{"formula": "Be3ZnS2Te2", "sg": "R3m", "xc": "DFT-PBE", "G_VRH [GPa]": 41.02, "E_Hill [GPa]": 101.8, "C11 [GPa]": 124.1, "C12 [GPa]": 39.16, "C13 [GPa]": 30.46}